Calculated properties

DFT-LDA run on perovskite SrTiO3 with 4 Bi for Sr and 4 Sc for Ti in 8 formula units, one quasi-random cell, stress-free (remark: not checked against measurements) finished: energy relative to 0.5 perovskite SrTiO3 + 0.5 perovskite BiScO3 = 98.5 meV per formula unit